At the r2SCAN ΔSCF level, a complex of arsenic-site silicon and gallium-site tin in GaAs (charge 0, atom: Si with 3 Ga at 2.38 Å and 1 Sn at 2.53 Å, part of the defect) (remark: such values missed their lab check; one k-point can split like atoms by about 0.3 eV; the frozen core may make Si's shifts 10 to 20% too large) shows a Si 2p core-level binding energy shift relative to substitutional Si on the Ga site in charge state +1 of -2.45 eV, an initial-state component of the Si 2p XPS chemical shift, referenced to silicon substituting for gallium in the +1 charge state of -2.38 eV and a final-state relaxation contribution to the Si 2p BE shift (reference: Si on the Ga sublattice at charge +1) of -0.07 eV. At the PBEsol with a finer k-mesh on r2SCAN+rVV10 geometries level, a shorted capacitor of polar (Pca21) Hf0.5Zr0.5O2 (001) on Ti-ended TiN(111) and under W(110) (8 cation planes thick, ordered alloy, rock-salt TiN and bcc W strained to fit the film, abrupt single-domain model, polarization counted from cubic fluorite, at the top electrode) (remark: the same calculation in r2SCAN+rVV10 missed its lab check; includes any change in the interface's bonding) shows a Φ_n(P away from electrode) − Φ_n(P toward electrode) of -0.57 eV. According to DD-r2SCAN, Mg on Al's site next to Zr on Al's site in alpha-Al2O3 (R-3c) (in its lowest form at each charge) (remark: not checked against measurements) has a trace of the relaxation volume tensor for q = -1, E_F at the VBM of 16.7 Å^3 and a relaxation volume at charge -1, Fermi level at the bottom of the conduction band of 8.7 Å^3. According to harmonic transition-state theory on rev-vdW-DF2, the reaction Rh(EtCp)* + O* → Rh* + cyclo[C(CH2CH3)(O)CHCHCHCH]* on Rh(211) (remark: this method missed its lab check on barriers; an adsorbate's ring lies on the surface, and has nearly left its metal; the saddle is only one stage's, and another may be higher; DFT didn't follow the whole path) has a 200 °C forward rate constant per site at unit coverages, log10(k/s⁻¹) of -9.5, a 300 °C forward rate constant per site at unit coverages, log10(k/s⁻¹) of -5.7 and a 400 °C forward rate constant per site at unit coverages, log10(k/s⁻¹) of -3.0. According to BEEF-vdW on rescaled rev-vdW-DF2 geometries, migration of atomic oxygen into the Ru(101̄5) stepped surface (most weakly bound O adatom at a coverage of 14.8 atoms/nm² (15 per cell), the rest remaining adsorbed, from its most stable surface site to its most stable subsurface site within 2.15 Å of the surface) (remark: not checked against measurements; the highest saddle may be that of a move along the surface) has an energy barrier for the entire pathway, neglecting zero-point vibrational energy of 2.12 eV. At the r2SCAN+rVV10 level, the etch step (*Si)2(*SiH)Si• + C2F6(g) → (*Si)2(*SiH)SiF + CF3(CF2)(g) (the dangling bond taking F from C2F6) on (100) silicon with a 2×1 dimer reconstruction and every dimer atom singly H-terminated (1.18 nm² slab model) (remark: not checked against measurements) shows an E_ads = E(surface + reactant) − E(surface) − E(reactant) of -0.26 eV, a net energy change from isolated reactants to isolated products of -0.49 eV, a reaction energy from separated reactants to adsorbed products of -0.73 eV and an E_des of the gaseous product of 0.24 eV. According to PBEsol on HSE06 geometries, La on Hf's site next to Si on Hf's site in HfO2 (Pca21) (charge 0, spin 1/2, about C1 symmetry, nucleus: Hf with 7 O at 2.06 to 2.20 Å, 2.14 Å from the atom with the most spin) (remark: a lower, rearranged state exists; the electron may be partly the host's own) has a net spin within the atom's Voronoi cell of -0.007 electrons. According to ωB97X-D3(BJ), the gas-phase ligand exchange GaH2(C2H5) + SiH4 → GaH3 + SiH3CH2CH3 has a Ga-H distance (new bond, first product) of 1.57 Å, a Mayer's bond order for the new gallium-hydrogen bond in the first-listed product of 0.96, a charge on Ga in the first product from Hirshfeld population analysis of 0.40 e, a r(Si–C) for the bond formed in the second product of 1.87 Å, a Mayer bond order of the second product's new silicon–carbon bond of 1.06 and a Hirshfeld partial charge q(Si) in the second product of 0.30 e. According to r2SCAN, InP (F-43m) with Zr on 3.12% of the In sites (6.1×10²⁰ cm⁻³) (periodic array of neutral dopants, at the undoped r2SCAN+rVV10 lattice, site symmetry -42m, no spin-orbit coupling) (remark: the same calculation in HSE06 missed its lab check; another form is close in energy, and other methods may prefer it; dopant states pin the Fermi level, so the carrier count is an estimate) has a theoretical doping-induced band gap change between the host-like band edges of 0.150 eV. At the G0W0@ωB97X-D3(BJ)//ωB97X-D3(BJ) level, gaseous BO2 (name: boron dioxide) (remark: not checked against measurements) shows an ionisation energy of occupied level 7, counted from the highest, degenerate levels grouped of 16.1 eV, an ionisation energy of occupied level 8, counted from the highest, degenerate levels grouped of 16.3 eV, an ionisation energy of occupied level 9, counted from the highest, degenerate levels grouped of 16.7 eV, an ionisation energy of occupied level 10, counted from the highest, degenerate levels grouped of 17.3 eV, an ionisation energy of occupied level 11, counted from the highest, degenerate levels grouped of 31.6 eV and an ionisation energy of occupied level 12, counted from the highest, degenerate levels grouped of 32.7 eV. According to r2SCAN+rVV10, Ca (single atom) / free-standing pristine 1L 1T-ZrS₂ (remark: this method missed its lab check; may not be converged) has an energy of the transition state for crossing the sheet, with the free atom as zero of 0.67 eV and a transition-state energy of through-layer migration, bulk calcium as reference of 2.90 eV. At the PBE0-D3(BJ)//ωB97X-D3(BJ) level, the gas-phase dissociation Mo(NCMe)2 → Mo(NCMe) + MeCN (NCMe: acetonitrile) (remark: not checked against measurements) shows a bond strength (BDE, 0 K) of 1.84 eV.